Calculated properties

Task: estimate the r2SCAN molecular dynamics result for the recoil ejection of TiH from the surface of surface obtained by adding 5.6 H atoms per nm² to the bare (100) face of TiN (outward kick normal to the surface on all of TiH including shared ligands, 4 Ti-N and 3 H-Ti bonds to the surface, Ti 2.37 Å below the highest atom, A = 0.71 nm², T = 0 K) (remark: not checked against measurements).
Answer: outward E_kin of TiH after escape (estimate for 9.044 eV recoil) 0.32 eV and outward E_kin of TiH after escape (estimate for 12.59 eV recoil) 3.74 eV